- GeIn2Te4 in C2/m: r2SCAN+rVV10 cell parameter a 7.352 Å, lattice parameter b 4.251 Å, unit-cell parameter c 13.73 Å, mass density 6.395 g/cm3, mean nearest-neighbour distance 2.906 Å, average distance d_avg from Ge to the 6 nearest atoms 2.959 Å
- orthorhombic W2S3Se in Imm2: r2SCAN+D3(BJ) cell parameter a 3.198 Å, lattice parameter b 25.24 Å, unit-cell parameter c 5.538 Å